Calculated properties

formula & case & functional & remark & result \\
\hline
gaseous c-C4F8 & name: octafluorocyclobutane & G0W0@ωB97X-D3(BJ)//ωB97X-D3(BJ) & - & binding energy of occupied level 7 (counted from the highest, with levels of like energy grouped) 19.6 eV \\
C on Ga's site with added H near the interface of Al2O3 on cation-terminated In0.5Ga0.5As(001) & 2.9 Å deep in In₀.₅Ga₀.₅As, from interface 1 at its cation-terminated top (001) face bordering Al₂O₃ & hybrid DFT (HSE06) & one site in one model; the defect moves or rebonds away from this site & net spin moment (charge state 0) 0.00 μB \\
amorphous In-Ga-Zn-O (In:Ga:Zn = 1:3:6) & O atom (bonded to 2 Ga and 1 Zn; 3.95 Å from the defect) at an O vacancy with one H 2.3 Å away (charge -1; as H on metal; the missing O was bonded to 1 Ga and 3 Zn; the metals nearest to the vacant site are Ga at 1.5 Å, Zn at 1.7 Å, Zn at 1.7 Å, Zn at 2.6 Å and In at 3.4 Å) & DFT (r2SCAN) & such values missed their lab check; a learned potential made the glass; metals trap two of the electrons, and in HSE06 such forms are almost never as stable as charge +1 & quadrupole coupling C_Q of ¹⁷O 4.50 MHz; field-gradient asymmetry η 0.66 \\
SiH₄* dissociation to SiH₃* + H* on the (112) face of Si-terminated tetragonal MoSi₂ carrying 4.0 PF₃ per nm² & simulation cell of 1.24 nm² in the surface plane & harmonic transition-state theory on optB88-vdW//rev-vdW-DF2 & the same calculation in rev-vdW-DF2 missed its lab check on clean surfaces' barriers; the layer has a lower arrangement that the search missed; the surface itself rearranges; counts from the reactant's rearranged layer; the top may be too high, as its layer is in a higher form than the reactant's; the search may have missed a lower arrangement of the layer & log10 of the reaction probability per collision from the gas (300 °C, if the layer doesn't block it) -7.2 \\